Simulation summary

DFT-r2SCAN run on LaNi2GaGe (No. 129) finished: plasma frequency = 4.32 eV, rms Fermi velocity = 3.97 ×10⁵ m/s, resistivity times mean free path = 11.0 ×10⁻¹⁶ Ω m², lowest plasma frequency = 3.36 eV, highest plasma frequency = 4.73 eV, resistivity times mean free path along best axis = 9.03 ×10⁻¹⁶ Ω m²